{"formula": "cubic Co3 Ta1", "sg": "Pm3̄m, no. 221", "case": "same cell size and shape as TaRu₃", "xc": "WC", "average DOS within approximately ±0.2 eV of the Fermi level [states/eV per atom]": 1.043, "average Fermi velocity [10⁵ m/s]": 1.942, "spin polarisation near the Fermi level [%]": -90.07, "maximum local spin moment [Bohr magnetons]": 0.831}
{"formula": "rhombohedral Cd1 Mg1 S2", "sg": "R3m, no. 160", "case": "+1.5% biaxial strain parallel to (0001), zero out-of-plane strain", "xc": "HSE06@PBE", "calculated E_gap [eV]": 2.68}
{"formula": "tetragonal Ga1 Li1 O2", "sg": "I4₁/amd, no. 141", "xc": "TPSS", "calculated E_gap [eV]": 3.39, "lab value": "Ga1 Li1 O2 (orthorhombic, Pna21): band gap = 5.6 eV"}
{"formula": "trigonal Ga1 Ge2 Sb1 Te5", "sg": "P3m1, no. 156", "case": "under biaxial strain of -1.2% in the (0001) plane", "xc": "rev-vdW-DF2", "length of lattice vector a [angstrom]": 4.145, "length of lattice vector c [angstrom]": 16.99, "ρ [g/cm^3]": 6.404, "average nearest-neighbor distance [angstrom]": 2.916, "distance from antimony to the closest atom in its first coordination shell [angstrom]": 2.994, "d_max from Sb to its first coordination shell [angstrom]": 3.174}